Computed values

At the GGA-PBE level, Sn2ZrHfS8 (C2/m, monoclinic) (uniaxial strain ∥ [010]: +1%, transverse dimensions constant) shows a strain energy of 0.481 meV per atom and a longitudinal stress in uniaxial tension (+) or compression (−) of 0.717 GPa.
According to PET-MAD-S 1.6 (machine-learned potential), Sn3CuAu2 (P63/mcm, hexagonal) (ε_biax = +3% in the (0001) plane) has a strain energy of 13.85 meV per atom and an average in-plane stress (tensile positive) of 3.303 GPa.
According to MACE-MPA-0 (machine-learned potential), SnSiO4 (C2, monoclinic) (under uniaxial strain of +0.5% in the [010] direction) has a strain energy of 0.077 meV per atom and a longitudinal stress in uniaxial tension (+) or compression (−) of 0.272 GPa.
According to GGA-PBEsol, cubic CsPbBr3 (Pm-3m) (-0.8% uniaxial strain along [111]) has a strain energy of 0.127 meV per atom and a longitudinal stress in uniaxial tension (+) or compression (−) of -0.089 GPa.
According to GGA-PBEsol, Au5Sn (R32) (+1.6% biaxial strain in the (10-10) plane) (remark: doubtful) has a strain energy of 3.703 meV per atom.
According to GGA-PBE, a 2D sheet of NiTe (strained +1.2% along both in-plane axes) (remark: doubtful) has a strain energy of 1.234 meV per atom.
According to CHGNet 0.3.0 (machine-learned potential), RuTiSrBaO6 (P4mm, tetragonal) (ε_biax = -2.25% in the (110) plane) has a strain energy of 11.14 meV per atom and an average in-plane stress (tensile positive) of -6.386 GPa.
At the r²SCAN level, SnGe9 (Imm2, orthorhombic) (ε_biax = -1% in the (100) plane) shows a strain energy of 2.664 meV per atom and an average in-plane stress (tensile positive) of -1.617 GPa.
According to MACE-MPA-0+D3(BJ) (machine-learned potential), Ba2ZrSnO6 (P4/mmm) (+1.2% biaxial strain in the (110) plane) has a strain energy of 3.874 meV per atom and an average in-plane stress (tensile positive) of 3.404 GPa.
At the GFN1-xTB (tight binding) level, Ti3CN2 (Immm) (-2.4% biaxial strain in the (001) plane, other dimensions held) shows a strain energy of 20.10 meV per atom and an average in-plane stress (tensile positive) of -15.51 GPa.
According to SevenNet-0 (machine-learned potential), Fe6ZrGe6 (P6/mmm, hexagonal) (shear strain of +4.5% between the [1-100] and [11-20] directions) has a strain energy of 2.992 meV per atom and a shear stress of 1.605 GPa.
At the GGA-PBEsol level, NbTaTi2O8 (Pm, monoclinic) (+2.4% biaxial strain in (100), no Poisson relaxation) shows a strain energy of 17.51 meV per atom and an average in-plane stress (tensile positive) of 10.45 GPa.
According to PET-OMAD-S+D3(BJ) (machine-learned potential), In3Al2As5 (R3m) (-1% biaxial strain in the (0001) plane) has a strain energy of 1.900 meV per atom and an average in-plane stress (tensile positive) of -1.250 GPa.
At the MACE-MPA-0 (machine-learned potential) level, L12 GaPt3 (under uniaxial strain of +3% in the [001] direction) shows a strain energy of 5.037 meV per atom and a longitudinal stress in uniaxial tension (+) or compression (−) of 3.601 GPa.
According to CHGNet 0.3.0 (machine-learned potential), Zn2CdS3 (P3m1, trigonal) (uniaxial strain ∥ [11-20]: +3%, transverse dimensions constant) has a strain energy of 5.017 meV per atom and a longitudinal stress in uniaxial tension (+) or compression (−) of 2.258 GPa.
At the PET-OMat-S+D3(BJ) (machine-learned potential) level, rock-salt NaBr (+2.4% biaxial strain in (001), no Poisson relaxation) shows a strain energy of 4.607 meV per atom and an average in-plane stress (tensile positive) of 1.141 GPa.